First-principles data

At the r²SCAN+rVV10 level, SiCl₂F₂ (Fdd2, orthorhombic) shows a computed minimum direct energy gap of 6.89 eV.